Simulation summary

The reaction SiH2(g) + NH2* → NH(SiH3)* (insertion in a surface bond) at a surface In atom on H-precovered InN(0001), reaction site excepted (0.75 ML H coverage, H on an adjacent In, 1.30 nm² surface cell) was studied in RPBE//r2SCAN+rVV10 (remark: not checked against measurements; a higher saddle may lie on the way; the surface rearranged as it relaxed), where its activation barrier relative to the adsorbed state equals 3.15 eV and its reverse barrier height Eb,rev equals 2.42 eV. Within HSE06-D3(BJ)//r2SCAN+rVV10 with a CCSD(T) cluster correction, the reaction O-AlMe2* + H2 → O-AlHMe* + CH4 (co-reactant's ligand exchange; following O-H* + AlMe3 → O-AlMe2* + CH4; the grafted Al is bonded to one O and one OH of the surface) on (101)-oriented alpha-cristobalite SiO2 with a silanol number of 4.9 OH/nm2 (all single silanols) (A_cell = 1.63 nm²) (remark: r2SCAN+rVV10 missed its lab check on barriers) is found to have an energy barrier relative to the adsorbed reactants of 1.95 eV, an ETS relative to the separated reactants of 1.90 eV and an E(TS) − E(adsorbed products) of 1.59 eV. Within HSE06-D3(BJ)//r2SCAN+rVV10, the reaction O-H* + AlMe3 → O-AlMe2* + CH4 (first ligand exchange) on β-Si3N4(0001) with 6.0 OH and 6.0 NH per nm² (1.50 nm² cell) (remark: r2SCAN+rVV10 missed its lab check on barriers) is found to have an energy barrier relative to the adsorbed reactants of 0.66 eV, an ETS relative to the separated reactants of -0.53 eV and an E(TS) − E(adsorbed products) of 1.74 eV. Within r2SCAN+rVV10, the reaction BCl3(g) → BCl2* + Cl* (dissociative adsorption) at two bonded surface atoms (bare Ge and bare Ge) on otherwise H-passivated Ge(110) surface (in-plane supercell area 1.36 nm²) (remark: this method missed its lab check on barriers; a barrierless path may exist) is found to have an activation barrier relative to the adsorbed state of 0.07 eV, a transition state energy with respect to the isolated reactants of -0.28 eV, a reverse barrier height Eb,rev of 1.19 eV and an overall reaction barrier, maximum energy rise from any state to a subsequent state of 0.07 eV. The reaction GeCl4(g) + H* → GeCl3* + HCl(g) (exchange with a surface group; the two bonds swap partners) at a surface Si atom on H-covered Si(111) (1.15 nm² cell) was studied in r2SCAN+rVV10 (remark: not checked against measurements), where its activation barrier relative to the adsorbed state equals 2.22 eV, its transition state energy with respect to the isolated reactants equals 1.95 eV, its reverse activation barrier measured from the adsorbed final state equals 2.31 eV and its effective energy barrier including the desorption step (largest climb from any state to any later state) equals 2.22 eV. The reaction O-H* + Hf(NMe2)4 → O-Hf(NMe2)3* + HNMe2 (first ligand exchange) on hydroxylated monoclinic HfO2 (-111) with terminal OH, bridging OH and H2O densities of 2.3, 2.3 and 2.3 nm⁻² respectively (A_cell = 1.31 nm²) was studied in r2SCAN+rVV10 (remark: this method missed its lab check on barriers; a barrierless path may exist), where its energy barrier relative to the adsorbed reactants equals 0.01 eV, its ETS relative to the separated reactants equals -1.86 eV and its E(TS) − E(adsorbed products) equals 1.13 eV. The ligand transfer O* + Hacac → O-H* + acac*, which hands acac to a top W atom (originally bonded to 5 O) on clean monoclinic WO3(001) surface (1.08 nm² slab cell) was studied in RPBE//r2SCAN+rVV10 (remark: not checked against measurements; a higher saddle may lie on the way; a lower path may exist; its electronic state is in doubt; the saddle covers only part of the step; the saddle may be that of another motion), where its activation barrier relative to the adsorbed state equals 4.02 eV, its TS energy relative to separated reactants equals 4.15 eV and its overall activation energy, taken as the largest climb from any state to a later one equals 4.15 eV. Within ωB97M-V//r2SCAN+rVV10, the ligand transfer O* + SiF4 → O-SiF3* + F*, which hands F to a top Zn atom (originally bonded to 3 O) on bare wurtzite ZnO(10-10) (1.34 nm² cell) (remark: not checked against measurements; a higher saddle may lie on the way; the saddle covers only a later part of the step) is found to have an activation barrier relative to the adsorbed state of 0.47 eV and a TS energy relative to separated reactants of -1.52 eV. Within r2SCAN+rVV10, the reaction C5H5* → C5H4* + H* (ligand's decomposition on a metal; following CpH → C5H5* + H) on W(110) clean surface (in-plane supercell area 1.13 nm²) is found to have an energy barrier of 0.95 eV and a reverse barrier height Eb,rev of 1.06 eV. The reaction PH2* → PH* + H* (decomposition of an adsorbed fragment; the group's H moves to a surface Si atom that is bonded to its site) at the two atoms of one dimer (Si-PH2 and bare Si) on otherwise H-covered 3C-SiC(001)-2×1 (in-plane supercell area 1.52 nm²) was studied in r2SCAN+rVV10 (remark: this method missed its lab check on barriers; the reference surface relaxed to a lower form), where its energy barrier equals 1.06 eV and its reverse barrier height Eb,rev equals 1.36 eV. The etch step *AlF + *N + HF(g) + H2O(g) → *AlF-F + *N-H + H2O(g), where F is shared with Al (HF splitting its H-F bond over AlF and N, with H2O as the proton's relay) on AlN(10-10) with each surface Al terminated by one F and each surface N by one H (A_cell = 0.93 nm²) was studied in HSE06-D3(BJ)//r2SCAN+rVV10 (remark: not checked against measurements), where its activation barrier relative to the adsorbed reactants equals 2.45 eV, its barrier height relative to the separated reactants equals 1.32 eV and its E(TS) − E(adsorbed products) equals 0.32 eV. Within RPBE//r2SCAN+rVV10, the etch step *Y + *OH + HCl(g) → *Y-Cl + H2O(g) (HCl turning OH into H2O; once the site has reacted with 1 HCl) on bare bixbyite Y2O3(111) (1.94 nm² cell) (remark: not checked against measurements) is found to have an activation barrier relative to the adsorbed reactants of 0.64 eV, a barrier height relative to the separated reactants of 0.59 eV, an E(TS) − E(adsorbed products) of 1.00 eV and an overall Ea (max. rise from any state to a later one, incl. desorption) of 0.64 eV. The reaction Sr-O + H2 → Sr-H + H-O of one molecule with one Sr-O bond in SrTiO3 with an amorphous structure (at the bond with the lowest-energy activated complex found) was studied in r2SCAN+rVV10 (remark: barely checked against measurements; a learned potential made the glass; probably about 0.2 eV too low, to judge by coupled cluster on molecules; the search is unsure in glasses with a metal; reducing the cations instead may be far more favourable; the attacked bond doesn't fully break; includes the molecule's move from another atom, where it may react more easily), where its reaction barrier measured from the molecule's most stable state beside the bond equals 0.24 eV. The reaction Si-Si + HBr → Si-Br + H-Si of one molecule with one Si-Si bond in Si40O70 model of amorphous SiOₓ with x = 1.75 (at the bond with the lowest-energy activated complex found) was studied in r2SCAN on r2SCAN+rVV10 geometries (remark: barely checked against measurements; the glass is a bond-switching model; probably about 0.2 eV too low, to judge by coupled cluster on molecules), where its reaction barrier measured from the molecule's most stable state beside the bond equals 1.20 eV. The ligand transfer F* + SiBr4 → Br* + SiFBr3, which hands Br to a top Al atom (originally bonded to 6 F) on six-coordinate site of α-AlF3(01-12) (1.92 nm² slab cell) was studied in RPBE//r2SCAN+rVV10 (remark: r2SCAN+rVV10 missed its lab check on barriers; the saddle may be that of another motion), where its activation energy from the initial state equals 0.84 eV, its TS energy relative to separated reactants equals 1.23 eV and its reverse reaction barrier with the products still adsorbed equals 0.62 eV. The reaction GeH4(g) → GeH3* + H* (dissociative adsorption; GeH3 goes to the N atom and H to the Ga atom) at two top atoms that face each other across a trough (bare Ga and bare N) on adsorbate-free GaN(10-10) (in-plane supercell area 1.32 nm²) was studied in rev-vdW-DF2//r2SCAN+rVV10 (remark: r2SCAN+rVV10 missed its lab check on barriers), where its activation barrier relative to the adsorbed state equals 0.31 eV, its transition state energy with respect to the isolated reactants equals -0.11 eV and its reverse barrier height Eb,rev equals 1.06 eV. Within ωB97M-V//r2SCAN+rVV10, the etch step *Ga + *AsH + HF(g) + H2O(g) → *Ga-F + *AsH-H + H2O(g) (HF splitting its H-F bond over Ga and AsH, with H2O as the proton's relay) on GaAs(100)(2×2) whose outermost As dimers each bear a single H (1.28 nm² slab cell) (remark: not checked against measurements) is found to have an activation barrier relative to the adsorbed state of 1.22 eV, a TS energy relative to separated reactants of 0.35 eV and a reverse reaction barrier with the products still adsorbed of 0.75 eV. The etch step CH3F(g) → CH3 (on 1 Ge) + F (on 1 Si) (CH3F breaking its C-F bond) on Si0.5Ge0.5(100)-p(2×2) buckled-dimer surface, no adsorbates (A_cell = 1.22 nm²) was studied in r2SCAN+rVV10 (remark: not checked against measurements; one random arrangement of the alloy), where its activation barrier relative to the adsorbed reactants equals 0.20 eV, its barrier height relative to the separated reactants equals -0.26 eV, its back-reaction barrier equals 2.94 eV and its effective barrier (largest energy rise from an earlier to a later state along the pathway) equals 0.20 eV. Within r2SCAN+rVV10, the reaction O-H* + ZrI4 → O-ZrI3* + HI (first ligand exchange) on hydroxylated α-Al2O3(0001), with 15.3 bridging OH per nm² (A_cell = 1.37 nm²) (remark: this method missed its lab check on barriers; a higher saddle may lie on the way; a lower path may exist) is found to have an energy barrier relative to the adsorbed reactants of 1.79 eV, an ETS relative to the separated reactants of -1.00 eV and an E(TS) − E(adsorbed products) of 0.79 eV. The reaction O-H* + SnCl4 → O-SnCl3* + HCl (first ligand exchange) on hydroxylated β-Ga2O3(010), with 5.8 terminal OH and 5.8 bridging OH per nm² (1.37 nm² cell) was studied in rev-vdW-DF2//r2SCAN+rVV10 (remark: r2SCAN+rVV10 missed its lab check on barriers), where its activation barrier relative to the adsorbed state equals 1.24 eV, its transition state energy with respect to the isolated reactants equals -0.25 eV and its reverse activation barrier measured from the adsorbed final state equals 0.11 eV. Within RPBE//r2SCAN+rVV10, the reaction SiH3(NiPr2) → SiH3* + NiPr2* (dissociative adsorption) on clean anatase (101) face of TiO2 (A_cell = 1.16 nm²) (remark: r2SCAN+rVV10 missed its lab check on barriers) is found to have an energy barrier relative to the adsorbed reactants of 1.43 eV, an ETS relative to the separated reactants of 1.81 eV, an energy barrier in the reverse direction of 0.88 eV and an effective barrier (largest climb from any state to a later one along the reaction path) of 1.81 eV. The etch step H2O2(g) → H2O (near the surface, with no covalent bond to it) + O (on a further C and a further H), with the surface's C-H parted (the first reaction of H2O2 near the C-C dimer bond of (*C)2(*CH)CH) on diamond(100)-(2×1) with H on both atoms of every dimer, one each (1.01 nm² slab cell) was studied in r2SCAN+rVV10 (remark: this method missed its lab check on barriers; another bond may react more easily), where its activation barrier relative to the adsorbed state equals 1.29 eV, its TS energy relative to separated reactants equals 1.09 eV, its transition-state energy relative to the final state, ETS − EFS equals 4.26 eV and its overall activation energy, taken as the largest climb from any state to a later one equals 1.29 eV. The reaction Ti-O + NH3 → Ti-NH2 + H-O of one molecule with one Ti-O bond in TiSi2O6 with an amorphous structure (cleavage of one 1.82 Å bond chosen for a low-lying transition state, between an attacked Ti bonded to 6 O and a leaving O bonded to 1 Si and 1 Ti with a bond angle of 140°) was studied in r2SCAN+rVV10 (remark: barely checked against measurements; a learned potential made the glass; other bonds change too; probably about 0.2 eV too low, to judge by coupled cluster on molecules; the search is unsure in glasses with a metal; includes the molecule's move from another atom, where it may react more easily; the attacked bond doesn't fully break), where its reaction barrier measured from the molecule's most stable state beside the bond equals 1.15 eV. Within ωB97M-V//r2SCAN+rVV10, the reaction PH2C(CH3)3(g) → PHC(CH3)3* + H* (dissociative adsorption; PHC(CH3)3 goes to the Al atom and H to the Sb atom) at two bonded surface atoms (bare Al and bare Sb) on adsorbate-free AlSb(110) (in-plane supercell area 1.61 nm²) (remark: r2SCAN+rVV10 missed its lab check on barriers) is found to have an activation barrier relative to the adsorbed state of 1.80 eV, a transition state energy with respect to the isolated reactants of 0.42 eV and a reverse barrier height Eb,rev of 0.88 eV. The reaction S-S + HCl → S-Cl + H-S of one molecule with one S-S bond in GeS2 with an amorphous structure (at the bond with the lowest-energy activated complex found) was studied in rev-vdW-DF2 on r2SCAN+rVV10 geometries (remark: barely checked against measurements; a learned potential made the glass; probably about 0.2 eV too low, to judge by coupled cluster on molecules; the molecule may have easier ways to react; a higher saddle may lie on the way), where its reaction barrier measured from the molecule's most stable state beside the bond equals 1.05 eV. The reaction Al-O + NH3 → Al-NH2 + H-O of one molecule with one Al-O bond in LaAlO3 with an amorphous structure (one typical scissile bond of 1.81 Å, first coordination shell of the attacked Al: 4 O, of the leaving O: 2 Al, 2 La at 94°, 97° and 158° from the bond) was studied in r2SCAN+rVV10 (remark: barely checked against measurements; a learned potential made the glass; other bonds change too; probably about 0.2 eV too low, to judge by coupled cluster on molecules; the search is unsure in glasses with a metal; includes the molecule's move from another atom, where it may react more easily; the attacked bond doesn't fully break), where its reaction barrier measured from the molecule's most stable state beside the bond equals 1.66 eV. Within r2SCAN+rVV10, the reaction Si-O + HCl → Si-Cl + H-O of one molecule with one Si-O bond in amorphous Hf2Si2O5N2 (at the bond with the lowest transition state found) (remark: barely checked against measurements; a learned potential made the glass; probably about 0.2 eV too low, to judge by coupled cluster on molecules; the search is unsure in glasses with a metal; the molecule may have easier ways to react; the attacked bond doesn't fully break; a higher saddle may lie on the way; includes the molecule's move from another atom, where it may react more easily) is found to have a reaction barrier measured from the molecule's most stable state beside the bond of 0.39 eV. Within r2SCAN+rVV10, the reaction CoCp(CO)2 → Co(C5H5)(CO)* + CO* (dissociative adsorption) on Al(111) clean surface (in-plane supercell area 1.10 nm²) (remark: this method missed its lab check on barriers; a higher saddle may lie on the way) is found to have an activation barrier relative to the adsorbed state of 1.07 eV, a transition state energy with respect to the isolated reactants of -0.26 eV and a reverse barrier height Eb,rev of 0.32 eV.